Computed values

Q: What does PBEsol on HSE06 geometries give for Y on Hf's site next to interstitial H in HfZrO4 [Pc] (polar orthorhombic phase, Hf and Zr in alternate (001) planes, charge +1, spin 1/2, about C1 symmetry, nucleus: Y with 8 O at 2.14 to 3.06 Å and 1 H at 2.74 Å, part of the defect, 2.38 Å from the atom with the most spin) (remark: the isotropic part lacks core polarization)?
A: The ⁸⁹Y isotropic hyperfine coupling constant is 0.79 MHz and the anisotropic ⁸⁹Y hyperfine parameter b (A∥ = a + 2b) is -0.57 MHz.

Q: What does DD-PBE0 on HSE06 geometries give for Cl on O's site next to Y on Al's site in α-Al2O3 [R-3c] (charge +2, spin 1/2, about C1 symmetry, nucleus: Y with 9 O at 2.07 to 3.01 Å and 1 Cl at 2.55 Å, part of the defect, 4.1 Å from the atom with the most spin) (remark: the isotropic part lacks core polarization)?
A: The ⁸⁹Y isotropic hyperfine coupling constant is -9.10 MHz and the anisotropic ⁸⁹Y hyperfine parameter b (A∥ = a + 2b) is -2.59 MHz.

Task: estimate the HSE06 result for B on Al's site next to Y on Al's site in wurtzite AlN [P63mc] (charge -1, spin 1/2, about Cs symmetry, nucleus: Y with 5 N at 2.16 to 2.62 Å, part of the defect, 3.17 Å from the atom with the most spin) (remark: the isotropic part lacks core polarization).
Answer: ⁸⁹Y isotropic hyperfine coupling constant -17.5 MHz and anisotropic ⁸⁹Y hyperfine parameter b (A∥ = a + 2b) -0.68 MHz

Task: estimate the HSE06 result for an Y–N defect pair ($\mathrm{Y_{Ti}}$–$\mathrm{N_{O}}$) in anatase titanium(IV) oxide (charge -1, spin 1/2, about C2v symmetry, nucleus: Y with 5 O at 2.12 to 2.24 Å and 1 N at 2.34 Å, part of the defect, 2.34 Å from the atom with the most spin) (remark: this charge is never the stable one; the isotropic part lacks core polarization).
Answer: ⁸⁹Y isotropic hyperfine coupling constant 2.85 MHz and anisotropic ⁸⁹Y hyperfine parameter b (A∥ = a + 2b) -0.77 MHz

Task: estimate the DD-PBE0 on HSE06 geometries result for Hf on Y's site next to interstitial H in cubic Y2O3 [Ia-3] (charge -1, spin 1/2, on the Y site with 6 O at a mean 2.28 Å, about C1 symmetry, nucleus: Y with 6 O at 2.23 to 2.45 Å, with the most spin) (remark: hardly checked against measurements for such a metal; the orbital term is left out, and may be large; the isotropic part lacks core polarization).
Answer: ⁸⁹Y isotropic hyperfine coupling constant -35.5 MHz and anisotropic ⁸⁹Y hyperfine parameter b (A∥ = a + 2b) -3.78 MHz